Simulation summary

Task: estimate the PBEsol result for a S-on-O substitution in GdRbO2 (space group R-3m, no. 166) (1 of 14 replaced).
Answer: net spin moment of the cell 49 μB and largest spin moment on one atom 6.856 μB

Q: What does r2SCAN give for a Mn-on-Zn substitution in LiNbO3-type TiZnO3 (space group R3c, no. 161) (dopant: Mn, 25%)?
A: The net spin moment of the cell is 5.001 μB and the largest spin moment on one atom is 4.433 μB.

Task: estimate the PBEsol+U result for a neutral vacancy on the O sublattice (site 2 of 4) in Cu2NaH2Se2O10 (space group C2/m, no. 12) (34 atoms per supercell) (remark: doubtful: the run may have ended in a false, metastable or unconverged electronic or spin state).
Answer: net spin moment of the cell 0.003 μB and largest spin moment on one atom 0.001 μB

Q: What does PBEsol give for a neutral vacancy on the U sublattice in Cu4PdU (space group F-43m, no. 216) (24 atoms per supercell) (remark: doubtful: the moment doesn't fit the electron count, so bands are partly filled on this k-mesh)?
A: The net spin moment of the cell is 4.519 μB and the largest spin moment on one atom is 1.284 μB.

Q: What does LDA give for the neutral N self-interstitial in Ga4NPAs2 (space group P-4m2, no. 115) (32 atoms per supercell)?
A: The net spin moment of the cell is 0.926 μB and the largest spin moment on one atom is 0.345 μB.

Task: estimate the r2SCAN result for the neutral O self-interstitial in TaTiVO6 (space group P42nm, no. 102) (36 atoms per supercell).
Answer: net spin moment of the cell 6 μB and largest spin moment on one atom 1.198 μB

Task: estimate the MS0 result for an As-on-Ag substitution in 3R-AlAgO2 (1 of 7 replaced) (remark: doubtful: the moment doesn't fit the electron count, so bands are partly filled on this k-mesh).
Answer: net spin moment of the cell 1.882 μB and largest spin moment on one atom 0.438 μB

Task: estimate the LDA+U result for a Cu-on-Si substitution in ringwoodite (Mg2SiO4) (1 of 8 replaced).
Answer: net spin moment of the cell 3 μB and largest spin moment on one atom 0.890 μB